Computed values

PET-OMat-S (machine-learned potential) gives AuCuSn2 [P-3m1] (+1.2% uniaxial strain along [0001]) a volume per atom of 22 Å^3/atom.